formula & symmetry & theory & result \\
\hline
BaTb2Te4 & Pnma & r²SCAN+rVV10 shifted to the HSE06 gap & long-wavelength index of refraction 2.77; electronic dielectric constant 7.66; refractive index at 589 nm 3.22; Δn(λ → ∞) 0.068; Δn(589 nm) 0.189; lowest photon energy with direct absorption coefficient α$_{dir}$ ≥ 1 μm⁻¹ 2.08 eV \\
CeNa$_{2}$GeSe$_{4}$ & P2/m & r²SCAN+rVV10 shifted to the HSE06 gap & long-wavelength index of refraction 2.93; electronic dielectric constant 8.57; refractive index at 589 nm 3.20; Δn(λ → ∞) 0.541; Δn(589 nm) 0.550; lowest photon energy with direct absorption coefficient α$_{dir}$ ≥ 1 μm⁻¹ 1.12 eV \\
CaBiO3 & R3 & r²SCAN shifted to the HSE06 gap & long-wavelength index of refraction 2.14; electronic dielectric constant 4.58; refractive index at 589 nm 2.25; Δn(λ → ∞) 0.109; Δn(589 nm) 0.147; ν$_{d}$ 9.4 \\
La$_{2}$Bi$_{2}$Ti$_{3}$O$_{12}$ (lanthanum bismuth titanium oxide) & Fmm2 & r²SCAN shifted to the HSE06 gap & long-wavelength index of refraction 2.28; electronic dielectric constant 5.21; refractive index at 589 nm 2.36; Δn(λ → ∞) 0.013; Δn(589 nm) 0.018; ν$_{d}$ 25 \\
CuScSnTe$_{3}$ (copper scandium tin telluride) & Pnma & r²SCAN+rVV10 shifted to the HSE06 gap & long-wavelength index of refraction 3.97; electronic dielectric constant 15.7; refractive index at 589 nm 5.88; Δn(λ → ∞) 0.112; Δn(589 nm) 0.725; lowest photon energy with direct absorption coefficient α$_{dir}$ ≥ 1 μm⁻¹ 1.60 eV \\
ICl3 & P-1 & r²SCAN+rVV10 shifted to the HSE06 gap & long-wavelength index of refraction 2.22; electronic dielectric constant 4.94; refractive index at 589 nm 2.37; Δn(λ → ∞) 0.841; Δn(589 nm) 1.012; lowest photon energy with direct absorption coefficient α$_{dir}$ ≥ 1 μm⁻¹ 3.18 eV \\
LiGaCr$_{4}$Se$_{8}$ (lithium gallium chromium selenide) & F$\bar{4}$3m & r²SCAN shifted to the HSE06 gap & long-wavelength index of refraction 3.05; electronic dielectric constant 9.31; refractive index at 589 nm 3.28; lowest photon energy with direct absorption coefficient α$_{dir}$ ≥ 1 μm⁻¹ 1.54 eV; calculated onset–gap separation (E$_{onset}$ − E$_{gap}$) 0.85 eV; lowest photon energy with direct absorption coefficient α$_{dir}$ ≥ 10 μm⁻¹ 1.92 eV \\
TiNa$_{2}$SiS$_{5}$ & Cmc2$_{1}$ & r²SCAN shifted to the HSE06 gap & long-wavelength index of refraction 2.36; electronic dielectric constant 5.57; refractive index at 589 nm 2.57; Δn(λ → ∞) 0.153; Δn(589 nm) 0.271; lowest photon energy with direct absorption coefficient α$_{dir}$ ≥ 1 μm⁻¹ 2.45 eV \\